DFT results

We ran WC on PtAlIn intermetallic in P4/nmm and found that its calculated energy band gap is 0.00 eV.

When Co2BiAsS2 in P2_1 (on the lattice of Ir2BiAsS2) is calculated with r²SCAN, the calculated energy band gap is 0.45 eV.

When ZrPt2Se6 in P-31m is calculated with HSE06+D3(BJ), the calculated energy band gap is 1.31 eV.

We ran HSEsol on Mg3La3Pt2Pd intermetallic in P-62m and found that its calculated energy band gap is 0.00 eV.

We ran HSE06 on Sc2TeS in R-3m (on the lattice of Y2TeS) and found that its calculated energy band gap is 0.00 eV.

When Pd3Sb in Pm-3m is calculated with HSE06, the calculated energy band gap is 0.00 eV.

When ZrNbMn4 intermetallic in F-43m (spins up-up-down-down) is calculated with r²SCAN, the calculated energy band gap is 0.00 eV.

We ran HSE06 on ReCo3 intermetallic in P6_3/mmc and found that its calculated energy band gap is 0.00 eV.